1. non-crystalline SiO₂ having 1.4 free OH groups per nm² of surface, one impact of a neutral 50 eV Ar atom, incident along the normal, aimed at a point 0.1 Å from the highest Si atom, on a line that passes 1.28 Å from O at the top and 1.96 Å from H 0.1 Å above the top, slab at 0 K: r2SCAN molecular dynamics (remark: the slab is thin for this impact; one trajectory, not a mean; a learned potential made the glass) greatest depth of the Ar (below the host's highest atom, negative above it) -0.09 Å